| formula | symmetry | case | theory | remark | result |
|---|---|---|---|---|---|
| Rb₂YScTe₄ (rubidium yttrium scandium telluride) | P2/m | self-trapped hole (STH) | r2SCAN+rVV10 | no self-trapped carrier was found | trapping energy 0.00 eV |
| rhombohedral dichromium triselenide (0001) | - | terminated by half a layer of Cr, with 3 Se beneath | DFT-r2SCAN | - | work function 4.8 eV |